- clean silicon (100) with p(2×2) buckled dimers versus amorphous HfO₂ with OH groups at a density of 6.7 nm⁻², initial uptake of Si2H6 with no inhibitor, gas-phase precursor at a pressure of 10 Pa: transition-state theory on r2SCAN+rVV10 (no better than guessing on published processes) (remark: this method missed its lab check on sticking probabilities; first steps on ideal surfaces, not a film's selectivity; one patch of a glass that a learned potential made; this approach missed its lab check on selectivity) log10 of the uptake rate on bare Si over that on HfO2 (400 °C) 4.6